Simulation summary

| Crystal | Space group | Case | Theory | Result |
|---|---|---|---|---|
| HfAl$_{2}$SrO$_{6}$ | R32, #155 | at 8 GPa | DFT (LDA) | computed E$_{g}$ (direct) 3.867 eV |
| CuTa$_{3}$ | Pm-3m, #221 | - | MS2 | electronic density of states near the Fermi level (within about 0.2 eV) 1.125 states/eV per atom; Fermi-surface average of v$_{F}$ 3.695 10⁵ m/s |